With r2SCAN+rVV10, we obtain for one Ru atom on free-standing monolayer h-BN with a 21.8° tilt boundary of pentagons and heptagons, with B-B bonds (remark: not checked against measurements; assumes that the spin changes freely) an out-of-plane diffusion barrier across the sheet from the top side, from the landing site of 2.55 eV and an Ea for penetration of the sheet from below, from the landing site of 2.18 eV.

With rev-vdW-DF2 on r2SCAN+rVV10 geometries, we obtain for one Sr atom on free-standing graphene with a four-atom hole (one C and its three neighbours) (remark: not checked against measurements; leaving the opening costs more) a ΔE‡ for passage through the sheet, relative to the landing site of 2.12 eV.